Simulation summary

## O_1 on Ni(100)
RPBE results
distance to the nearest Ni atom (at its lowest site): 1.97 Å
height above the clean surface's outermost atom (at its lowest site): 0.92 Å
Bader charge (at its lowest site): -0.96 e
magnitude of its Hirshfeld spin moment (at its lowest site): 0.13 μB